At the r²SCAN+rVV10 level, GaEt3 adsorbed on fluorinated rutile TiO2(110), with 5.2 terminal F and 5.2 bridging F per nm² (coverage 0.87 per nm², reacted: split into GaC4H10 (on F) and C2H5 (on F), 1 Ga-C bond opened) (remark: a self-trapped state could be lower; the gap nearly closes, so it's sensitive to the cell and method; the surface is metastable, as it has a lower form) shows a QTAIM net charge on the adsorbate's original atoms of 1.57 e, a vacuum level shift upon adsorption of -2.05 eV and an adsorbate spin magnetic moment from Hirshfeld partitioning (absolute value) of 0.00 μ_B.